Calculated properties

tetragonal Ti3MoRh2 (space group P4/mmm) by SevenNet-0 (machine-learned potential) -> lowest optical-branch frequency at the BZ center (negative for an imaginary mode) 39.64 cm⁻¹
trigonal SnB2O3F2 (space group P31m) by rVV10 -> lowest optical-branch frequency at the BZ center (negative for an imaginary mode) 114.5 cm⁻¹